Calculated properties

Compound & Space group & Method & Result \\
\hline
Tl$_{2}$PbS$_{2}$ & P-3m1 & r2SCAN & mass per unit volume 7.58 g/cm^3; decomposition energy (negative if stable) 1 meV/atom; cohesive energy 3.11 eV per atom \\
GeNbTe$_{6}$ & C2/m & r2SCAN+rVV10 & mass per unit volume 6.61 g/cm^3; decomposition energy (negative if stable) 25 meV/atom; cohesive energy 3.46 eV per atom; density of states at the Fermi energy 0.43 per eV per atom \\
DyMg$_{3}$ & Fm-3m & r2SCAN+rVV10 & mass per unit volume 4.07 g/cm^3; decomposition energy (negative if stable) -21 meV/atom; density of states at the Fermi energy 0.45 per eV per atom \\
GeAs$_{4}$Se$_{7}$ & P-3m1 & rev-vdW-DF2 & mass per unit volume 5.57 g/cm^3; decomposition energy (negative if stable) 5 meV/atom \\